Calculations on PbSrSTe [#160] with LDA yield a lowest optical phonon at the zone centre (negative if imaginary) of 66.69 cm⁻¹.

Calculations on C6H4S4 [#2] (at 0.5 GPa) with PBEsol+D3(BJ) yield a hole mass (harmonic mean over directions) of 2.318 m_e.

With PET-OMAD-S (machine-learned potential), we obtain for Al4Si2SeS [#121] an energy relative to the I-4 order of 7.697 meV/atom.

With HSE06, we obtain for K2MnGeF6 [#148] a largest spin moment on one atom of 4.634 μB.